## MoSBr (F-43m)
DFT-r2SCAN results
volume: 21.0 Å³ per atom